Formula & Space group & measured & Method & Remark & Energy of formation [eV/atom] \\
\hline
In4P3N & No. 215 & - & DFT (PBEsol) & - & -0.1 \\
TaSiC2 & No. 25 & - & DFT (PBEsol) & doubtful: it includes the strain energy of another functional's geometry & 0.4 \\
B3P2N & Cmc21 & - & SCAN & doubtful: it includes the strain energy of another functional's geometry & -0.5 \\
WMoSSe3 & No. 156 & - & rev-vdW-DF2 & - & -0.7 \\
GeTe & F-43m & GeTe (R3m): formation enthalpy -7.8 kcal/mol (298 K) & RPBE & - & 0.1 \\
NiCoF2Cl2 & No. 65 & - & DFT (PBE) & - & -1.1 \\
WSSe & R3m & - & r2SCAN+rVV10 & doubtful: it includes the strain energy of another functional's geometry & -0.8 \\
NaLiTaNbO6 & No. 146 & - & revTPSS & doubtful: it includes the strain energy of another functional's geometry & -2.6 \\